Computed values

Crystal & Space group & Theory & Result \\
\hline
GaGdMg & P$\bar{6}$2m & r2SCAN & nearest-neighbour bond length d(Mg–Ga) 2.83 Å; nearest-neighbour bond length d(Gd–Ga) 3.11 Å \\
Sr6BiO8 & Fm-3m & r2SCAN & bulk modulus −V(∂P/∂V) 84.7 GPa \\
Ge$_2$Sc$_4$Sn & I$\bar{4}$2d & r2SCAN & principal EFG component V$_{zz}$ at the Ge site 5.87 ×10²¹ V/m²; EFG asymmetry (Ge) 0.76; size of the Ge NMR quadrupolar coupling C$_Q$ 27.8 MHz; frequency of the uppermost Ge NQR line 4.41 MHz \\
AcI3 & P63/m & HSE06 & theoretical minimum direct band gap 3.73 eV; theoretical fundamental gap including spin–orbit effects 3.31 eV; theoretical SOC-corrected minimum direct gap 3.31 eV \\
Nb4VMo3 & Pmmm & r2SCAN & d(log moment)/d(log volume) 4.54; bulk modulus −V(∂P/∂V) 195 GPa \\
Ag$_4$InZn$_4$ & I4/mmm & r2SCAN & first-neighbor distance r(Zn–Zn) 2.71 Å; nearest-neighbour bond length d(Ag–Zn) 2.81 Å; nearest-neighbour bond length d(Ag–In) 2.85 Å \\
Ce$_2$Na$_2$NpS$_6$ & C2/m & r2SCAN+rVV10 & magnitude of the spin contribution to the cerium magnetic moment in the presence of SOC 0.92 μB; magnitude of the spin contribution to the neptunium magnetic moment in the presence of SOC 2.85 μB; net μ$_{spin}$ (SOC) 4.85 μB per formula unit \\
FrS$_4$Sb$_2$ & P$\bar{1}$ & r2SCAN+rVV10 & energy above the hull (EAH) 0.0 meV per atom; density 4.89 g/cc; SOC-corrected formation energy -0.624 eV per atom \\
NiRh2Ir & P4mm & r2SCAN & magnitude of the spin contribution to the nickel magnetic moment in the presence of SOC 0.47 μB; magnitude of the spin contribution to the rhodium magnetic moment in the presence of SOC 0.13 μB; net μ$_{spin}$ (SOC) 0.59 μB per formula unit \\
Na6MoN4 & P63mc & r2SCAN & energy above the hull (EAH) 0.0 meV per atom; atomization energy per atom 3.25 eV per atom; density 3.01 g/cc \\
Al$_3$CrGe$_2$Zr$_3$ & P$\bar{6}$2m & r2SCAN & elastic tensor component C$_{11}$ 202 GPa; elastic tensor component C$_{12}$ 68.0 GPa; elastic tensor component C$_{13}$ 92.6 GPa; elastic tensor component C$_{33}$ 204 GPa; elastic tensor component C$_{44}$ 86.9 GPa \\
Zr2Pd4Al3 & C2/m & r2SCAN & ħω_p (intraband, unscreened) 3.08 eV; minimum unscreened plasma energy over polarizations 2.87 eV; lowest-energy plasmon 14.32 eV; solar absorptivity of the opaque material 47 %; VLT (10 nm film) 32 %; width of the photon-energy range with hyperbolic dispersion 0.00 eV \\
Al$_6$Mn$_6$Ti & Imm2 & r2SCAN & plasma frequency 1.74 eV; square root of the mean-square Fermi velocity 2.33 ×10⁵ m/s; figure of merit ρ$_{0λ}$ 39.7 ×10⁻¹⁶ Ω m²; lowest plasma frequency ω$_p$ 1.53 eV; ω$_p$,max 2.05 eV; resistivity–mean free path product along the best axis 30.2 ×10⁻¹⁶ Ω m² \\
Br$_6$Cs$_3$Rb$_2$Tl & C2/m & r2SCAN+rVV10 & electron effective mass m$_n$* (density of states) 1.3 m₀; CB effective density of states at 300 K 3.7e+19 per cm³; energy separation between the two lowest conduction bands 0.54 eV; valence-band hole effective mass 3.9 m₀; m$_{dh}$* 5.3 m₀; hole effective density of states (Nv) at 300 K 3.1e+20 per cm³ \\
GaSi$_3$Y$_4$ & Pmm2 & r2SCAN & elastic tensor component C$_{44}$ 61.0 GPa; elastic tensor component C$_{55}$ 49.8 GPa; elastic tensor component C$_{66}$ 92.6 GPa \\
LaNiSn2 & Cmcm & r2SCAN & imaginary part of the interband dielectric function at 3 eV 14; imaginary part of the interband dielectric function at 5 eV 8.8 \\